{"formula": "gaseous TeF3", "case": "name: tellurium trifluoride", "xc": "ωB97X-D3(BJ)", "shortest Te-F distance (center to ligand) [Å]": 1.859, "longest Te-F distance (center to ligand) [Å]": 1.940, "smallest F-Te-F angle [degrees]": 84, "largest F-Te-F angle [degrees]": 167}